Calculated properties

Within TASK on r2SCAN+rVV10 geometries, P-3m1 HfS$_{2}$ doped with 3.1×10^20 cm^-3 As on S sites (1.04% substitution) (neutral dopants periodically arranged in the layered bulk, cell fixed to the undoped r2SCAN+rVV10 one, spin-orbit interaction omitted) (remark: not checked against measurements) is found to have a computed mean energy of the second-lowest minority-spin As p level in the gap (above the valence band edge) of 0.86 eV, a computed bottom of the second-lowest minority-spin As p level in the gap (above the valence band edge) of 0.84 eV, a computed top of the second-lowest minority-spin As p level in the gap (above the valence band edge) of 0.87 eV, a filling of the second-lowest minority-spin As p level in the gap of 0.0 % and a share on As of the second-lowest minority-spin As p level in the gap of 37 %.